Computed values

compound	symmetry	case	method	result
K3RbBeAs2	#160	-	mTASK	effective mass of electrons 1.32 m₀
NiAu4Ag	#123	strained +4.5% in shear between [100] and [001]	LDA	calculated VBM–CBM gap 0.00 eV